Calculated properties

Within HSE06 hybrid DFT, TiNb₂Mo₃(010) in Cmm2, No. 35 (4.5 Å thick film) (remark: doubtful: it includes the strain energy of another functional's geometry) is found to have a surface formation energy of 2.61 J m⁻².